Task: estimate the PBEsol result for ZrO$_{2}$:(Ca,Mo) in the polar Pca2₁ phase, on 3.12% and 3.12% of cation sites respectively (zero external stress, random alloy modelled by one Zr$_{30}$CaMoO$_{64}$ SQS) (remark: not checked against measurements).
Answer: B$_{VRH}$ 190 GPa and arithmetic mean of the Voigt and Reuss shear moduli 98 GPa

Q: What does optB88-vdW//r2SCAN+rVV10 give for the reaction HfCl4 → HfCl3* + Cl* at a full inhibitor layer of hexanethiol (bound by HexSH → C6H13S* + ½ H2; 6.1 per nm²) on pristine W(110) (1.48 nm² supercell) (remark: not checked against measurements; a higher saddle may lie on the way; the inhibitors move aside, over an unknown barrier; the top may be a constrained point on the way into the layer)?
A: The transition-state energy referenced to the reactants at infinite separation is 1.76 eV and the TS energy on the inhibited surface relative to that on the uninhibited surface, each at its best site is 4.20 eV.

Q: What does transition-state theory on r2SCAN+rVV10 give for the reaction O-[C4H12NSi]* + Hf(NMe2)4 → O-Hf(NMe2)3* + [C4H12NSi]NMe2 (Hf(NMe2)4 = tetrakis(dimethylamido)hafnium) at a full inhibitor layer of bis(dimethylamino)dimethylsilane (bound by SiMe2(NMe2)2 + H* → SiC4H12N* + C2H7N; 1.7 per nm²), less one molecule per cell, on a-HfO$_{2}$ (6.7 OH/nm²) (1.19 nm² supercell, gas pressure 10 Pa) (remark: not checked against measurements; from a constrained structure, not a true saddle; one patch of a glass that a learned potential made; other bonds change too; the separated products may be too high; with estimated vibrations)?
A: The log10(net TOF / s⁻¹) at 150 °C, without competing reactions is -7.4, the log10(net TOF / s⁻¹) at 250 °C, without competing reactions is -6.6 and the log10(net TOF / s⁻¹) at 350 °C, without competing reactions is -6.8.

Task: estimate the r2SCAN+rVV10 result for wurtzite Zn$_{0.67}$Mg$_{0.33}$O with Li on 4.17% of the cation sites and compensating vacancies on 2.08% of the O sites (zero external stress, random alloy modelled by one Zn$_{30}$Mg$_{16}$Li$_{2}$O$_{47}$ SQS, no domain walls) (remark: this method missed its lab check).
Answer: piezoelectric strain constant d$_{33}$ 17.7 pm/V, piezoelectric strain constant d$_{31}$ -7.9 pm/V, piezoelectric strain constant d$_{15}$ -11.2 pm/V and effective thin-film piezoelectric constant d33,f, clamped in plane, along c 8.54 pm/V

Q: What does optB88-vdW//rev-vdW-DF2 give for the surface reaction Co(CH$_{2}$CHCH)(CO)$_{3}$_ads → Co(CO)$_{3}$_ads + CH$_{2}$CHCH_ads over Co(0001) (remark: the same calculation in rev-vdW-DF2 missed its lab check; the saddle is mainly another motion than the bond's breaking)?
A: The reaction barrier measured from the adsorbed reactant is 0.22 eV.

Q: What does unimolecular rate theory on ωB97M-V//PBE0-D3(BJ) give for gaseous WCl3 (10 Pa in 100 Pa of N2) (remark: this method missed its lab check on main-group rates; a ground state's spin is unsure)?
A: The decadic logarithm of the maximum total rate coefficient for single-step unimolecular decomposition in s⁻¹ at 100 °C is -45.4, the decadic logarithm of the maximum total rate coefficient for single-step unimolecular decomposition in s⁻¹ at 200 °C is -33.1, the decadic logarithm of the maximum total rate coefficient for single-step unimolecular decomposition in s⁻¹ at 300 °C is -25.2 and the decadic logarithm of the maximum total rate coefficient for single-step unimolecular decomposition in s⁻¹ at 400 °C is -19.7.

Task: estimate the PBEsol result for Zn/Hf co-substituted wurtzite Al$_{0.67}$Sc$_{0.33}$N with cation-site fractions of 8.33% Zn and 8.33% Hf (zero external stress, random alloy modelled by one Al$_{24}$Sc$_{16}$Hf$_{4}$Zn$_{4}$N$_{48}$ SQS).
Answer: static dielectric tensor component ε$_{11}$ = ε$_{22}$ at constant strain (3 ∥ c) 10.72 and static dielectric constant along c at fixed strain 18.02

Task: estimate the r2SCAN with a full core hole result for a random O atom in a-Ga$_{2}$O$_{3}$ (no defects) (remark: such values missed their lab check; a learned potential made the glass).
Answer: 32-site average of the O K-shell photoabsorption threshold E$_{th}$ (0.25 Mb crossing, 1 eV smearing, calibrated to the experimental ZnO peak position) 532.89 eV, minimum O K-edge absorption onset over 32 sites (cross-section threshold 0.25 Mb, 1 eV broadening, calibrated to the measured ZnO peak) 532.25 eV, maximum O K-edge absorption onset over 32 sites (cross-section threshold 0.25 Mb, 1 eV broadening, calibrated to the measured ZnO peak) 533.82 eV, SD (1σ) of the O K-edge XANES onset energy over 32 sites 0.32 eV, ⟨E$_{onset}$⟩ of the O K edge (mean of 28 sites coordinated to 3 Ga, σ$_{abs}$ = 0.25 Mb, broadening 1 eV, aligned to exp. ZnO peak) 532.91 eV and ⟨E$_{onset}$⟩ of the O K edge (mean of 4 sites coordinated to 4 Ga, σ$_{abs}$ = 0.25 Mb, broadening 1 eV, aligned to exp. ZnO peak) 532.79 eV

Task: estimate the a mean-field microkinetic model on r2SCAN+rVV10//rev-vdW-DF2 (worse than guessing on published processes) result for plasma-free ALD of Rh metal on Rh(111) by successive pulses of Rh(CH$_{2}$CHCH$_{2}$)$_{3}$, O$_{2}$ and CH$_{3}$OH (doses: 10 Pa for 2 s then 100 Pa for 10 s then 100 Pa for 10 s, with 5 s purges) (remark: this model missed its lab check; depends on steps whose barriers are unknown; the model has no sink for the precursor's carbon, so any that stays limits growth; the slab's lower magnetic state isn't used; no growth of Rh, with solid C favoured; that may be false, as this functional puts deposition too far uphill).
Answer: net Rh GPC at 100 °C 0.00 atoms/nm²

Q: What does PBEsol on HSE06 geometries give for a Cl atom occupying a N lattice site (ClN) in wurtzite AlN in P6$_{3}$mc, no. 186 (charge +1, spin 1/2, about Cs symmetry, nucleus: Al with 4 N at 1.86 to 1.90 Å, 4.91 Å from the atom with the most spin, mean of 2 alike) (remark: the isotropic part lacks core polarization)?
A: The ²⁷Al Fermi contact coupling A$_{iso}$ is 42.7 MHz and the axial hyperfine coupling constant b of ²⁷Al with A∥ = a + 2b is 1.24 MHz.

Q: What does a mean-field microkinetic model on RPBE//rev-vdW-DF2 (worse than guessing on published processes) give for Mo-on-Mo(110) thermal ALD (first pulse: MoH2(C5H4Et)2, second pulse: H$_{2}$O$_{2}$) (doses: 10 Pa for 2 s then 100 Pa for 10 s, with 5 s purges) (remark: this model missed its lab check; the precursor already loosens a ligand as it lands; the model has no sink for the precursor's carbon, so any that stays limits growth; saturation is unsure, as dense layers rebuild the surface; no growth of Mo, with solid Mo4O11 favoured; that may be false, as this functional puts deposition too far uphill)?
A: The net Mo GPC at 100 °C is 0.00 atoms/nm² and the net Mo GPC at 200 °C is 0.00 atoms/nm².

Task: estimate the transition-state theory on optB88-vdW//r2SCAN+rVV10 (no better than guessing on published processes) result for the initial uptake of (cyclopentadienyl)tris(dimethylamido)hafnium after the inhibitor acetylacetone (enol) (100 Pa; a layer with a one-molecule gap in each cell wherever it stays) on bare Ru(0001) versus amorphous HfO2 with 6.7 OH per nm² (precursor at 10 Pa) (remark: r2SCAN+rVV10 missed its lab check on sticking probabilities; first steps on ideal surfaces, not a film's selectivity; one patch of a glass that a learned potential made; this approach missed its lab check on selectivity; uptake on HfO2 is rough).
Answer: log10 of the Ru(0001)/HfO$_{2}$ uptake rate ratio at 150 °C 14.2, log10 of the Ru(0001)/HfO$_{2}$ uptake rate ratio at 250 °C 12.6 and log10 of the Ru(0001)/HfO$_{2}$ uptake rate ratio at 350 °C 10.3